First-principles data

DFT-HSE06 run on Ta3B2 (P4/mbm) finished: DOS near E_F (about ±0.4 eV) = 0.218 states/eV per atom